Simulation summary

formula  system  functional  remark  result
M-phase (P21/c) Hf0.5Zr0.5O2 (011) film with 8 layers of metal ions and vacuum on both sides  interleaved Hf and Zr planes, each face modified by 1 replacement(s) of one O with 2 F per 38 Å² cell  r2SCAN+rVV10  not checked against measurements  vertical distance from cation layer 1 to cation layer 2, counted from the face where the vacuum level is higher 1.427 Å; vertical distance from cation layer 2 to cation layer 3, counted from the face where the vacuum level is higher 2.203 Å; vertical distance from cation layer 3 to cation layer 4, counted from the face where the vacuum level is higher 1.519 Å; vertical distance from cation layer 4 to cation layer 5, counted from the face where the vacuum level is higher 2.161 Å; vertical distance from cation layer 5 to cation layer 6, counted from the face where the vacuum level is higher 1.520 Å; vertical distance from cation layer 6 to cation layer 7, counted from the face where the vacuum level is higher 2.200 Å
M-phase (P21/c) HfO2 (001) film with 2 layers of metal ions and vacuum on both sides  adsorbate-free  r2SCAN+rVV10  not checked against measurements; it may have no barrier to the lower form; only metastable  vertical distance from cation layer 1 to cation layer 2, counted from the face where the vacuum level is higher 2.604 Å
freestanding (101)-oriented ZrO2 thin film 8 cation layers thick, cut from the ferroelectric orthorhombic Pca2_1 phase  polar axis along c, clean surfaces  r2SCAN+rVV10  not checked against measurements; it may have no barrier to the lower form; only metastable  cation-plane spacing d(1–2), numbered inwards from the face at the positive end of the polarisation 1.402 Å; cation-plane spacing d(2–3), numbered inwards from the face at the positive end of the polarisation 2.013 Å; cation-plane spacing d(3–4), numbered inwards from the face at the positive end of the polarisation 1.773 Å; cation-plane spacing d(4–5), numbered inwards from the face at the positive end of the polarisation 1.796 Å; cation-plane spacing d(5–6), numbered inwards from the face at the positive end of the polarisation 1.889 Å; cation-plane spacing d(6–7), numbered inwards from the face at the positive end of the polarisation 1.941 Å
free-standing wurtzite (P6_3mc) AlN(11-20) slab with 10 cation layers  each surface carrying 3 added HF per 27 Å²  r2SCAN+rVV10  not checked against measurements  distance between cation planes 1 and 2, counting inward from the surface (average of top and bottom faces) 1.828 Å; distance between cation planes 2 and 3, counting inward from the surface (average of top and bottom faces) 1.458 Å; distance between cation planes 3 and 4, counting inward from the surface (average of top and bottom faces) 1.593 Å; distance between cation planes 4 and 5, counting inward from the surface (average of top and bottom faces) 1.529 Å; distance between cation planes 5 and 6, counting inward from the surface (average of top and bottom faces) 1.568 Å